Simulation summary

| crystal | system | functional | remark | C_Q(⁶⁷Zn) [MHz] | EFG asymmetry parameter η |
|---|---|---|---|---|---|
| non-crystalline InGaZnO4 | Zn atom (bonded to 3 O; to 4 O without the defect; 2.53 Å from the defect) at an O vacancy (charge 0; the missing O was bonded to 1 In, 1 Ga and 2 Zn; nearest metals Ga at 1.8 Å, In at 2.3 Å, Zn at 2.5 Å, Zn at 2.5 Å and Zn at 3.2 Å) | DFT-r2SCAN | such values missed their lab check; a learned potential made the glass | 49.7 | 0.28 |